PET-MAD-S 1.6 (machine-learned potential) gives Ta at the W position in cubic Ra2ScWO6 (Fm-3m) (substituted fraction x = 1/4) a substitution energy of -3.3 eV.